HSE06 on r2SCAN geometries run on gallium zinc oxide (amorphous, 1 Ga per 1 Zn), O atom (bonded to 1 Ga and 3 Zn; 3.53 Å from the defect) at interstitial H (charge -1; as a hydroxyl; nearest metals Zn at 2.4 Å, Ga at 2.4 Å, Zn at 2.4 Å, Zn at 2.6 Å and Ga at 3.2 Å) (remark: such values missed their lab check; a learned potential made the glass; metals trap two of the electrons; includes a lasting rearrangement of the glass) finished: quadrupole coupling C_Q of ¹⁷O = 2.73 MHz
LAK on r2SCAN geometries run on indium zinc oxide (amorphous, 1 In per 5 Zn), O atom (bonded to 4 Zn; 3.85 Å from the defect) at interstitial H (charge -1; as a hydroxyl; nearest metals Zn at 2.3 Å, Zn at 2.3 Å, Zn at 2.5 Å, Zn at 2.5 Å and In at 2.6 Å) (remark: such values missed their lab check; a learned potential made the glass; it may ionize in a larger cell; metals trap two of the electrons, and in HSE06 such forms are almost never as stable as charge +1) finished: quadrupole coupling C_Q of ¹⁷O = 4.11 MHz
r²SCAN run on gallium zinc oxide (amorphous, 2 Ga per 1 Zn), O atom (bonded to 2 Ga and 1 Zn; to 2 Ga and 2 Zn without the defect; 3.59 Å from the defect) at an O vacancy holding two H (charge 0; as two H on metals; the missing O was bonded to 2 Ga and 2 Zn; nearest metals Zn at 1.7 Å, Ga at 2.0 Å, Ga at 2.2 Å, Zn at 2.4 Å and Zn at 3.5 Å) (remark: such values missed their lab check; a learned potential made the glass) finished: quadrupole coupling C_Q of ¹⁷O = 5.35 MHz, field-gradient asymmetry η = 0.66
LAK on r2SCAN geometries run on indium gallium oxide (amorphous, 1 In per 1 Ga), O atom (bonded to 3 In and 1 Ga; 3.07 Å from the defect) at an O vacancy (charge 0; the missing O was bonded to 3 In and 1 Ga; nearest metals In at 1.7 Å, Ga at 1.8 Å, In at 2.2 Å, In at 2.6 Å and Ga at 3.0 Å) (remark: such values missed their lab check; a learned potential made the glass) finished: quadrupole coupling C_Q of ¹⁷O = 3.41 MHz
r2SCAN with semicore states run on amorphous In-Ga oxide (In:Ga = 2:1), O atom (bonded to 3 In and 1 Ga at 1.96 to 2.32 Å), defect-free, quenched sample 7 (remark: such values missed their lab check; a learned potential made the glass) finished: quadrupole coupling C_Q of ¹⁷O = -2.78 MHz
LAK on r2SCAN geometries run on indium gallium oxide (amorphous, 1 In per 2 Ga), O atom (bonded to 3 Ga at 1.83 to 1.87 Å), pristine structure from quench run 7 (remark: such values missed their lab check; a learned potential made the glass) finished: quadrupole coupling C_Q of ¹⁷O = 5.07 MHz
r²SCAN run on indium zinc oxide (amorphous, 2 In per 1 Zn), O atom (bonded to 3 In; to 3 In and 1 Zn without the defect; 3.60 Å from the defect) at two interstitial H from a split H2 (charge 0; as one H on metal and a hydroxyl; the metals nearest to either H are Zn at 1.6 Å, Zn at 2.4 Å, In at 2.5 Å, Zn at 2.6 Å and In at 2.7 Å) (remark: such values missed their lab check; a learned potential made the glass; the sign means little, as η is near 1) finished: quadrupole coupling C_Q of ¹⁷O = -3.63 MHz, field-gradient asymmetry η = 0.96
r2SCAN with semicore states run on a-InGaZnO (In:Ga:Zn = 2:3:1), O atom (bonded to 1 In and 2 Ga at 1.80 to 2.19 Å), pristine structure from quench run 4 (remark: such values missed their lab check; a learned potential made the glass) finished: quadrupole coupling C_Q of ¹⁷O = 5.61 MHz
HSE06 on r2SCAN geometries run on amorphous In-Ga-Zn oxide (In:Ga:Zn = 1:4:1), O atom (bonded to 1 In and 2 Ga; 3.26 Å from the defect) at an O vacancy holding one H (charge -1; as H on metal; the missing O was bonded to 3 Ga; nearest metals Ga at 1.5 Å, Ga at 2.1 Å, Ga at 2.4 Å, Ga at 3.7 Å and Ga at 3.8 Å) (remark: such values missed their lab check; a learned potential made the glass; metals trap two of the electrons, and in HSE06 such forms are almost never as stable as charge +1) finished: quadrupole coupling C_Q of ¹⁷O = 4.11 MHz
HSE06 on r2SCAN geometries run on melt-quenched amorphous InGaZnO4 (quench rate 3 K/ps), O atom (bonded to 2 In and 1 Ga; 2.71 Å from the defect) at an O vacancy with one H 3.6 Å away (charge -1; as H on metal; the missing O was bonded to 2 In and 1 Zn; the metals nearest to the vacant site are Zn at 1.4 Å, Ga at 1.5 Å, In at 2.4 Å, Zn at 2.9 Å and Zn at 3.5 Å) (remark: such values missed their lab check; a learned potential made the glass; metals trap two of the electrons, and in HSE06 such forms are almost never as stable as charge +1) finished: quadrupole coupling C_Q of ¹⁷O = 6.11 MHz
HSE06 on r2SCAN geometries run on a-InGaZnO (In:Ga:Zn = 10:1:1), O atom (bonded to 4 In; 3.25 Å from the defect) at an O vacancy with one H 3.1 Å away (charge -1; as H on metal; the missing O was bonded to 4 In; the metals nearest to the vacant site are In at 1.7 Å, In at 1.9 Å, In at 2.2 Å, In at 3.1 Å and In at 3.7 Å) (remark: such values missed their lab check; a learned potential made the glass; it may ionize in a larger cell; metals trap two of the electrons, and in HSE06 such forms are almost never as stable as charge +1) finished: quadrupole coupling C_Q of ¹⁷O = -2.07 MHz
LAK on r2SCAN geometries run on indium gallium oxide (amorphous, 3 In per 1 Ga), O atom (bonded to 2 In and 1 Ga; 3.75 Å from the defect) at an O vacancy (charge +2; the missing O was bonded to 3 In and 1 Ga; nearest metals In at 1.9 Å, In at 2.2 Å, Ga at 2.4 Å, In at 2.6 Å and In at 3.3 Å) (remark: such values missed their lab check; a learned potential made the glass) finished: quadrupole coupling C_Q of ¹⁷O = 4.20 MHz
LAK on r2SCAN geometries run on gallium zinc oxide (amorphous, 1 Ga per 2 Zn), O atom (bonded to 1 Ga and 2 Zn at 1.88 to 1.89 Å), pristine structure from quench run 6 (remark: such values missed their lab check; a learned potential made the glass; the sign means little, as η is near 1) finished: quadrupole coupling C_Q of ¹⁷O = 3.44 MHz
r²SCAN run on indium gallium oxide (amorphous, 1 In per 5 Ga), O atom (bonded to 1 In and 2 Ga; to 2 In and 2 Ga without the defect; 3.75 Å from the defect) at an O vacancy holding one H (charge +1; as H on metal; the missing O was bonded to 1 In and 2 Ga; nearest metals Ga at 1.8 Å, In at 2.3 Å, Ga at 3.0 Å, Ga at 3.6 Å and Ga at 3.7 Å) (remark: such values missed their lab check; a learned potential made the glass; includes a lasting rearrangement of the glass) finished: quadrupole coupling C_Q of ¹⁷O = 4.83 MHz, field-gradient asymmetry η = 0.48
LAK on r2SCAN geometries run on amorphous Ga-Zn oxide (Ga:Zn = 5:1), O atom (bonded to 3 Ga; 2.77 Å from the defect) (the higher in coupling of 2 such) at an O vacancy holding one H (charge +1; as H on metal; the missing O was bonded to 2 Ga and 1 Zn; nearest metals Ga at 2.0 Å, Ga at 2.0 Å, Zn at 2.6 Å, Ga at 3.1 Å and Ga at 3.3 Å) (remark: such values missed their lab check; a learned potential made the glass) finished: quadrupole coupling C_Q of ¹⁷O = 5.75 MHz
HSE06 on r2SCAN geometries run on indium zinc oxide (amorphous, 1 In per 2 Zn), O atom (bonded to 4 Zn; 3.75 Å from the defect) at an O vacancy holding one H (charge -1; as H on metal; the missing O was bonded to 4 Zn; nearest metals Zn at 1.7 Å, Zn at 1.8 Å, Zn at 2.3 Å, Zn at 3.2 Å and Zn at 3.4 Å) (remark: such values missed their lab check; a learned potential made the glass; it may ionize in a larger cell; metals trap two of the electrons, and in HSE06 such forms are almost never as stable as charge +1; includes a lasting rearrangement of the glass) finished: quadrupole coupling C_Q of ¹⁷O = 2.77 MHz
LAK on r2SCAN geometries run on a-InGaZnO (In:Ga:Zn = 2:1:1), O atom (bonded to 3 In; 3.58 Å from the defect) at an O vacancy with one H 2.9 Å away (charge -1; as H on metal; the missing O was bonded to 2 In, 1 Ga and 1 Zn; the metals nearest to the vacant site are Ga at 1.6 Å, In at 1.9 Å, Zn at 2.3 Å, In at 2.3 Å and Zn at 3.0 Å) (remark: such values missed their lab check; a learned potential made the glass; it may ionize in a larger cell; metals trap two of the electrons, and in HSE06 such forms are almost never as stable as charge +1) finished: quadrupole coupling C_Q of ¹⁷O = 3.72 MHz
HSE06 on r2SCAN geometries run on amorphous In-Ga-Zn oxide (In:Ga:Zn = 3:1:1), O atom (bonded to 3 In; 2.73 Å from the defect) at interstitial H (charge -1; as H on metal; nearest metals In at 1.8 Å, In at 1.9 Å, In at 3.1 Å, In at 3.3 Å and Ga at 3.4 Å) (remark: such values missed their lab check; a learned potential made the glass; usually not the lowest form at this charge) finished: quadrupole coupling C_Q of ¹⁷O = 4.16 MHz
LAK on r2SCAN geometries run on a-InGaZnO (In:Ga:Zn = 3:2:1), O atom (bonded to 2 Ga and 1 Zn; 3.43 Å from the defect) at interstitial H (charge -1; as a hydroxyl; nearest metals Ga at 2.5 Å, Ga at 2.6 Å, Ga at 2.6 Å, In at 2.8 Å and In at 2.8 Å) (remark: such values missed their lab check; a learned potential made the glass; it may ionize in a larger cell; metals trap two of the electrons, and in HSE06 such forms are almost never as stable as charge +1; includes a lasting rearrangement of the glass; the sign means little, as η is near 1) finished: quadrupole coupling C_Q of ¹⁷O = 4.36 MHz
LAK on r2SCAN geometries run on indium zinc oxide (amorphous, 5 In per 1 Zn), O atom (bonded to 3 In and 1 Zn; 2.56 Å from the defect) at an O vacancy holding two H (charge 0; as two H on metals; the missing O was bonded to 3 In; nearest metals In at 2.0 Å, In at 2.1 Å, In at 2.2 Å, In at 3.3 Å and Zn at 3.3 Å) (remark: such values missed their lab check; a learned potential made the glass) finished: quadrupole coupling C_Q of ¹⁷O = -1.91 MHz
LAK on r2SCAN geometries run on a-InGaZnO (In:Ga:Zn = 4:1:1), O atom (bonded to 3 In and 1 Zn at 2.02 to 2.39 Å), pristine structure from quench run 6 (remark: such values missed their lab check; a learned potential made the glass) finished: quadrupole coupling C_Q of ¹⁷O = -3.11 MHz